Calculated properties

## K2HgZn2GeTe6 [C2/c]
r2SCAN meta-GGA results
cell volume per atom: 35 Å³ per atom

## Ba3LaPd3Si20 [Pm-3n]
r2SCAN meta-GGA results
cell volume per atom: 20 Å³ per atom

## Al5Fe10Ta4Tb [I4/mmm]
r2SCAN meta-GGA results
cell volume per atom: 14 Å³ per atom

## tetragonal tin monophosphide
r2SCAN meta-GGA results
cell volume per atom: 22 Å³ per atom